DFT results

DFT (r2SCAN) run on PtCoO2 (R-3m), niobium replacing platinum (Nb(Pt)), substituted fraction x = 1/7 finished: a-axis lattice constant = 2.832 Å, c-axis length = 17.90 Å, mean dopant-site bond length (CN = 2) = 1.987 Å, change in average atomic volume = 1.365 %